Compound & Symmetry & Theory & Theoretical band gap [eV] \\
\hline
Ag2NbSbO6 & C2, No. 5 & r²SCAN & 1.54 \\
Sn3Se5 & P2_1/m, No. 11 & r²SCAN+rVV10 & 0.00 \\
(CO2)3(Cl2) & R-3c, No. 167 & HSE06 & 4.35 \\
BaBiCuF7 & P2_1/c, No. 14 & r²SCAN & 1.86 \\
orthorhombic ZnSnN2 & Pna21 & r²SCAN & 0.53 \\
NbP2Se7 & C2/m, No. 12 & r²SCAN+rVV10 & 1.06 \\
RbIn3Al4Se8 & P1, No. 1 & HSE06 & 1.91 \\
TaSe & Pnma, No. 62 & r²SCAN+rVV10 & 0.00 \\
AlTaO4 (aluminum tantalate) & Pbcn, No. 60 & GW (G0W0@r²SCAN) & 5.50 \\
Zr4Sb2O13 & C2/c, No. 15 & HSE06 & 3.87 \\
In2WO6 & P321, No. 150 & r²SCAN+rVV10 & 3.21 \\
SrZn2Sn2 & P2_1/m, No. 11 & r²SCAN & 0.00 \\